the intermediate in the aqueous cleavage of the Si-Sb bond of SiH2(OH)-SbH2 (a cluster model of antimony-doped silicon) by water (helped by H3PO4), 3 further explicit waters, etchant at 1 mol/L, direct path with no adduct; at this point: with the bond broken and a new group on the center
functional: B3LYP-D4/C-PCM
d(Si–Sb) for the bond to the leaving group: 4.361 Å